{"compound": "InAgZn", "space_group": "P-6m2, hexagonal", "method": "AM05", "volume [Å^3/atom]": 18.7}
{"compound": "Ir2ZnSi", "space_group": "P4/mmm, tetragonal", "method": "HISS+SOC", "volume [Å^3/atom]": 13.1}
{"compound": "Ca2LaSi6", "space_group": "P6/mmm, hexagonal", "method": "OFR2", "volume [Å^3/atom]": 20.6}
{"compound": "Ti4TaCo3", "space_group": "P4/mmm, tetragonal", "method": "PET-OMat-S (machine-learned potential)", "volume [Å^3/atom]": 14.3}
{"compound": "Al2Ir", "space_group": "Pmmm, orthorhombic", "method": "DFT-LDA", "volume [Å^3/atom]": 13.8}
{"compound": "CsMgBr3", "space_group": "P6_3/mmc, hexagonal", "method": "DFT (PBEsol)", "volume [Å^3/atom]": 31.9}
{"compound": "ordered Sr0.5Ca0.5O2", "space_group": "C2/m, monoclinic", "method": "SevenNet-l3i5 (machine-learned potential)", "remark": "doubtful: it relaxed to a cell whose proportions differ from the given one's by over 8%", "volume [Å^3/atom]": 14.2}
{"compound": "Sr3HgF8", "space_group": "Pm-3m, cubic", "method": "DFT-LDA", "volume [Å^3/atom]": 14.8}